First-principles data

[optB88-vdW//rev-vdW-DF2] the reaction BH2Br* → BH2* + Br* on Mo(110) (remark: not checked against measurements): reaction energy (each species adsorbed separately) = -1.03 eV
[rev-vdW-DF2//r2SCAN+rVV10] a-SiO2 slab with 4.1 surface OH per nm², reaction O-H* + PH2(tBu) → O-PH(tBu)* + H2 (PH2(tBu) = (tert-butyl)phosphine), surface cell area 1.45 nm² (remark: not checked against measurements; one patch of a glass that a learned potential made; the slab has a lower form): reaction energy (from the separated reactants to the adsorbed products) = -0.47 eV, reaction energy (from the separated reactants to the separated products) = -0.42 eV, desorption energy of the gaseous product = 0.05 eV
[rev-vdW-DF2//r2SCAN+rVV10] Br-terminated Si(100)-(2×1), one Br per dimer atom, etch step (*Si)2(*SiBr)SiBr + H(g) → Si-H-Si, with the radical bridging the two atoms whose bond has parted (H• breaking the Si-Si dimer bond), 1.18 nm² supercell (remark: not checked against measurements; the product isn't quite the equation's): reaction energy (from the separated reactants to the product, at the best site found) = -1.31 eV
[rev-vdW-DF2//r2SCAN+rVV10] bare Ru(0001), reaction HfCl4 → HfCl3* + Cl* at a full inhibitor layer of benzaldehyde (bound by benzaldehyde → C7H5O* + ½ H2; 2.5 per nm²), less one molecule per cell,, 1.57 nm² cell (remark: not checked against measurements; other bonds change too; the inhibitors move aside, over an unknown barrier): reaction energy (from the separated reactants to the adsorbed products) = -1.54 eV